crystal  space group  system  functional  computed energy separation between the highest filled and lowest empty states [eV]
ordered HgS0.5Te0.5  P-4m2, tetragonal  Cl replacing Te, 1/8 substitution  HSE06 hybrid DFT  0.000
In7P5As2  P1, triclinic  -  DFT-LDA  0.056